Simulation summary

Calculations on an O vacancy with added 2 H near the interface of orthorhombic Hf0.5Zr0.5O2(100) on amorphous SiO2 (1.9 Å into the amorphous SiO2 from interface 1) with HISS (remark: one site in one model; a metastable level in HSE06; the passivant doesn't stay bonded at the defect; the same calculation in HSE06 missed its lab check) yield a (+2/+1) charge transition level above the VBM of orthorhombic Hf₀.₅Zr₀.₅O₂ of 5.91 eV, a (+1/0) charge transition level above the VBM of orthorhombic Hf₀.₅Zr₀.₅O₂ of 2.75 eV, a (0/-1) charge transition level above the VBM of orthorhombic Hf₀.₅Zr₀.₅O₂ of 5.96 eV and a (-1/-2) charge transition level above the VBM of orthorhombic Hf₀.₅Zr₀.₅O₂ of 4.76 eV.
Calculations on O interstitial defect in the vicinity of the orthorhombic Hf₀.₅Zr₀.₅O₂(100)/a-Al₂O₃ interface (on the a-Al₂O₃ side, 2.4 Å from interface 1, bonds to Al: 4 at charge 0, 3 at charge -2) with HISS (remark: one site in one model; a metastable level in HSE06; not converged with the cell's size; the same calculation in HSE06 missed its lab check) yield a (0/-1) charge transition level above the VBM of orthorhombic Hf₀.₅Zr₀.₅O₂ of 3.43 eV and a (-1/-2) charge transition level above the VBM of orthorhombic Hf₀.₅Zr₀.₅O₂ of 2.60 eV.